[HSE06 on r²SCAN+rVV10 geometries] polar orthorhombic (Pca21) HfO2 with W on 12.5% of the cation sites and compensating vacancies on 6.25% of the cation sites, stress-free, one quasi-random Hf26W4O64 cell, uniform polarization reversal with the polar and spacer layers swapping roles (remark: not checked against measurements; may be too low, as this method's own top may lie elsewhere): polarization reversal barrier = 1.7 meV per formula unit